DFT results

amorphous phase of InGaZnO4 (270 K/ps quench), O atom (bonded to 1 In, 1 Ga and 1 Zn; 3.31 Å from the defect) at interstitial H (charge -1; as a hydroxyl; nearest metals Ga at 2.4 Å, In at 2.5 Å, Zn at 2.6 Å, In at 2.7 Å and Zn at 2.7 Å) by DFT (r2SCAN) (remark: such values missed their lab check; a learned potential made the glass; it may ionize in a larger cell; metals trap two of the electrons, and in HSE06 such forms are almost never as stable as charge +1; includes a lasting rearrangement of the glass) => ¹⁷O C_Q 5.23 MHz, electric field gradient asymmetry parameter 0.15
MoCl5(NCO)(g) dissociating to MoCl5(g) and NCO(g) by r²SCAN-D4//ωB97X-D3(BJ) (remark: not checked against measurements) => 0 K bond dissociation energy 1.96 eV
the reaction P(CH3)2* → PCH3* + CH3* on Al-terminated θ-CuAl2(001) by optB88-vdW//rev-vdW-DF2 (remark: the same calculation in rev-vdW-DF2 missed its lab check) => transition-state energy relative to the adsorbed reactant 1.38 eV
reaction 2 MoOCl4(g) + 3/2 Si2H6(g) → Mo(s) + MoO2Cl2(g) + 3 SiCl2(g) + 9/2 H2(g) by CCSD(T) with measured sublimation enthalpies => 298 K reaction enthalpy -1.40 eV
uncovered (0001) face of ruthenium, surface Ru atom (bonded to 9 Ru, and to Cl of the adsorbate; level with the adsorbate-free surface's top heavy atom; one of 3 alike) beside reacted AlMeCl2 (split into CH3AlCl (on Ru) and Cl (on Ru)), coverage 0.99 per nm² by r²SCAN on r²SCAN+rVV10 geometries (remark: other products may be lower) => Bader charge on Ru in the ground state 0.07 e, Bader charge on core-ionised Ru, counting the hole's positive charge -0.20 e
gas-phase dissociative electron attachment e⁻ + RhCp(CO)(PMe3) → Rh(CO)(PMe3)⁻ + Cp by r²SCAN-D4//ωB97X-D3(BJ) (remark: not checked against measurements) => thermodynamic energy threshold E_thr at 0 K 2.50 eV
α-quartz SiO2 (P3221), S on O's site, charge +1, spin 1/2, about C1 symmetry, nucleus: O with 2 Si at 1.62 Å, 2.93 Å from the atom with the most spin by hybrid DFT (HSE06) => a_iso(¹⁷O) -9.36 MHz, oxygen-17 anisotropic hyperfine constant b, defined by A∥ = a + 2b -3.70 MHz, ¹⁷O quadrupolar coupling constant CQ -5.27 MHz, asymmetry parameter η 0.26, spin density integrated over the atom's Voronoi cell 0.022 electrons, site-projected net spin of s character (PAW sphere) 0.001 electrons
Si-H scission by H2O (aq., Si(GeH3)2(OH)-H cluster for SiGe), 3 further explicit waters, in pure water, associative path by ωB97M-V/C-PCM//B3LYP-D4 (remark: this method missed its lab check; the change with temperature is unreliable) => log10 of the pseudo-first-order Eyring rate constant per bond in s⁻¹ at 80 °C in pure water -4.6, log10 of the pseudo-first-order Eyring rate constant per bond in s⁻¹ at 160 °C in pure water -2.9
reaction HCl* → Cl* + H* on Si-terminated tetragonal MoSi2(112) precovered with 4.8 Si per nm², 1.24 nm² cell by harmonic transition-state theory on optB88-vdW//rev-vdW-DF2 (remark: the same calculation in rev-vdW-DF2 missed its lab check on clean surfaces' barriers; an adsorbed state may be short-lived) => log10 of the reverse rate coefficient in s⁻¹ per surface site at 300 °C, for unit coverages of the reacting species -2.4
Se-site Ge in free-standing InSe single layer by hybrid DFT (HSE06) (remark: such values missed their lab check) => ε(0/-) − Ev 1.75 eV, Ec − ε(0/-) 0.52 eV, CTL (0/-1) w.r.t. vacuum -4.69 eV, ε(-/2-) − Ev 2.53 eV, Ec − ε(-/2-) -0.26 eV, CTL (-1/-2) w.r.t. vacuum -3.90 eV
CaF2 (Fm-3m), Cl on F's site next to a vacancy of F, in the lowest form on its migration path by DFT (r2SCAN) (remark: not checked against measurements) => lowest principal value of the defect elastic dipole, q = +1, Fermi energy at the valence-band maximum (expansion positive) 5.9 eV, P2 (principal elastic dipole components ordered P1 ≤ P2 ≤ P3, positive = expansive), q = +1, EF = E_VBM 6.3 eV, maximum eigenvalue of the elastic dipole tensor Pij for q = +1 and EF = E_VBM (positive = expansive) 14.1 eV
fluorinated monoclinic HfO2(-111), with 18.3 F per nm², ligand transfer F* + BCl3 → Cl* + BFCl2, which hands Cl to a top Hf atom (originally bonded to 5 F and 3 O), 1.31 nm² cell by r²SCAN+rVV10 (remark: not checked against measurements; a surface atom is also pulled from its site; the starting site has a lower form; the surface is metastable, as it has a lower form) => energy of the adsorbed product state with respect to the separated reactants -0.10 eV
polar orthorhombic (Pca21) ZrO2 with V on 12.5% of the cation sites and compensating vacancies on 3.12% of the cation sites, stress-free, one quasi-random Zr27V4O64 cell, single domain, axis 1 the long one and 3 along the polarization as counted from fluorite by DFT (r2SCAN) (remark: not checked against measurements; uncertain, as one strain is very soft) => piezoelectric charge coefficient (d33) -2.0 pm/V, piezoelectric charge coefficient (d31) -6.0 pm/V, piezoelectric charge coefficient (d32) -3.0 pm/V, piezoelectric charge coefficient (d15) -7.0 pm/V, piezoelectric charge coefficient (d24) 12.7 pm/V
the gas-phase dissociation GeMe(OH) → Ge(OH) + CH3 by B2GP-PLYP-D3(BJ)//ωB97X-D3(BJ) (remark: not checked against measurements) => 0 K bond dissociation energy 2.74 eV
hydroxylated α-Al2O3(0001) (15.3 bridging OH/nm²), N atom (in C10H24MoN3; bonded to C and Mo; accepting an H bond from O; one of 2 alike) of the adsorbed product of the step O-H* + Mo(NtBu)2(NMe2)2 → O-Mo(NtBu)2(NMe2)* + HNMe2, coverage 0.73 per nm² by r²SCAN+rVV10 (remark: the product may have lower forms) => bonded N–C distance 1.44 Å, bonded N–Mo distance 1.76 Å, H···A hydrogen-bond length (accepted from O) 2.13 Å, vertical offset Δz from the highest non-H atom of the pre-adsorption surface 2.7 Å
initially bare RuAl(110), after adsorbing 4.0 Cl per nm², reaction HCl(g) → Cl(surface) + 1/2 H2(g), 1.00 nm² cell by r²SCAN+rVV10 (remark: this method missed its lab check; r2SCAN+rVV10's magnetism here may be an artefact) => average reaction energy from zero to this coverage -1.60 eV